| Formula | Symmetry | lab value | Theory | Result |
|---|---|---|---|---|
| LiBa3CeMgCd4As7 | R3m | - | r2SCAN | density 5.59 g/cm³; cohesive energy per atom 3.19 eV/atom |
| LiHf3N4 | I4/mmm | - | r2SCAN | density 11.17 g/cm³; formation energy with respect to competing phases 13 meV/atom; cohesive energy per atom 6.79 eV/atom; density of states at the Fermi level 0.13 per eV per atom |
| rhombohedral OsTc7N4 | R3m | - | r2SCAN | density 11.61 g/cm³; formation energy with respect to competing phases 58 meV/atom; cohesive energy per atom 6.05 eV/atom; density of states at the Fermi level 0.48 per eV per atom |
| monoclinic Y5Bi2O6F9 | Cm | - | r2SCAN | density 6.27 g/cm³; formation energy with respect to competing phases 17 meV/atom; cohesive energy per atom 5.89 eV/atom |
| monoclinic Rb2TeSeS | Cc | - | r2SCAN+rVV10 | density 4.11 g/cm³; formation energy with respect to competing phases 3 meV/atom; cohesive energy per atom 2.98 eV/atom |
| orthorhombic Ga6N | Immm | - | HSE06 | density 5.36 g/cm³; formation energy with respect to competing phases 240 meV/atom |
| tetragonal lanthanum vanadate | I41/amd | - | r2SCAN+U | density 4.62 g/cm³; formation energy with respect to competing phases -170 meV/atom |
| rhombohedral Li22Cu7Ge7Te4 | R3m | - | r2SCAN+rVV10 | density 4.32 g/cm³; formation energy with respect to competing phases 43 meV/atom; cohesive energy per atom 3.11 eV/atom; density of states at the Fermi level 0.19 per eV per atom |
| hexagonal Rb4Cu6O5 | P-62c | - | r2SCAN+U | density 4.69 g/cm³; formation energy with respect to competing phases 23 meV/atom |
| rhombohedral PtTe | R-3m | - | r2SCAN | density 11.28 g/cm³; formation energy with respect to competing phases -7 meV/atom; density of states at the Fermi level 0.46 per eV per atom |
| Au3Sn5P6 | I-43m | - | r2SCAN+rVV10 | density 7.24 g/cm³; formation energy with respect to competing phases 69 meV/atom; cohesive energy per atom 3.61 eV/atom |
| monoclinic Ca2TiNbO6 | P21/c | - | r2SCAN | density 4.50 g/cm³; formation energy with respect to competing phases 10 meV/atom; cohesive energy per atom 6.51 eV/atom; density of states at the Fermi level 0.26 per eV per atom |
| BiAsO2S | P21/c | - | r2SCAN+D4 | density 6.24 g/cm³; formation energy with respect to competing phases 52 meV/atom |
| orthorhombic K2SnP2 | Ibam | - | r2SCAN+rVV10 | density 2.79 g/cm³; cohesive energy per atom 2.96 eV/atom |
| monoclinic Ag3In8Ga | C2 | - | r2SCAN | density 7.77 g/cm³; formation energy with respect to competing phases 8 meV/atom; cohesive energy per atom 2.60 eV/atom; density of states at the Fermi level 0.31 per eV per atom |
| cubic Zr3Al3C | Fd-3m | - | r2SCAN | density 5.12 g/cm³; formation energy with respect to competing phases 79 meV/atom; cohesive energy per atom 5.70 eV/atom; density of states at the Fermi level 0.76 per eV per atom |
| orthorhombic CaMg2WN4 | Pmn21 | - | r2SCAN | density 4.86 g/cm³; formation energy with respect to competing phases 1 meV/atom; cohesive energy per atom 5.22 eV/atom |
| cubic PaOs3B | Pm-3m | - | r2SCAN | density 18.12 g/cm³; formation energy with respect to competing phases 15 meV/atom; cohesive energy per atom 7.79 eV/atom; density of states at the Fermi level 0.24 per eV per atom |
| trigonal ZnSi8P | P-3m1 | - | r2SCAN | density 2.67 g/cm³; formation energy with respect to competing phases 27 meV/atom; cohesive energy per atom 4.27 eV/atom |
| rhombohedral TiSnO3 | R-3c | - | r2SCAN+rVV10 | density 6.02 g/cm³; cohesive energy per atom 5.82 eV/atom |
| monoclinic Mn2NiAl2B2 | P2/m | - | r2SCAN | density 5.66 g/cm³; formation energy with respect to competing phases 63 meV/atom; cohesive energy per atom 4.82 eV/atom; density of states at the Fermi level 0.30 per eV per atom |
| half-Heusler FeTiTe | - | - | r2SCAN+rVV10 | density 7.77 g/cm³; formation energy with respect to competing phases 129 meV/atom; cohesive energy per atom 4.55 eV/atom |
| tetragonal Hg2ZnIn6P5S4 | I-4m2 | - | r2SCAN+rVV10 | density 5.26 g/cm³; formation energy with respect to competing phases 108 meV/atom; cohesive energy per atom 3.10 eV/atom; density of states at the Fermi level 0.16 per eV per atom |
| cubic Ca2FeH6 (calcium iron hydride) | Fm-3m | - | r2SCAN | density 2.77 g/cm³; cohesive energy per atom 3.15 eV/atom |
| ZnMoN2 | R3m | - | rev-vdW-DF2 | density 7.47 g/cm³; formation energy with respect to competing phases 8 meV/atom |
| rhombohedral Sc7O2N5 | R-3m | - | r2SCAN | density 4.38 g/cm³; formation energy with respect to competing phases 13 meV/atom; cohesive energy per atom 6.67 eV/atom; density of states at the Fermi level 0.17 per eV per atom |
| Sb2O3 | Iba2 | Sb2O3 (phase not stated): density 5670 kg/m³ (293 K) | LDA | density 6.33 g/cm³ |
| cubic InNbO3 | Pm-3m | - | r2SCAN | density 6.44 g/cm³; cohesive energy per atom 5.62 eV/atom; density of states at the Fermi level 0.29 per eV per atom |
| cubic ZnAl2S4 (zinc thioaluminate) | Fd-3m | density 3.3 g/cm³ (spinel) | r2SCAN+rVV10 | density 3.30 g/cm³; formation energy with respect to competing phases -40 meV/atom; cohesive energy per atom 4.28 eV/atom |
| orthorhombic Sc2ZrAs2Se | Immm | - | r2SCAN+rVV10 | density 5.61 g/cm³; formation energy with respect to competing phases 52 meV/atom; cohesive energy per atom 5.46 eV/atom; density of states at the Fermi level 0.40 per eV per atom |
| cubic LiZrNiIn | F-43m | - | r2SCAN | density 7.17 g/cm³; formation energy with respect to competing phases 15 meV/atom; cohesive energy per atom 4.04 eV/atom |
| ZnGaON | P3m1 | - | r2SCAN | density 5.91 g/cm³; formation energy with respect to competing phases -9 meV/atom; cohesive energy per atom 4.11 eV/atom |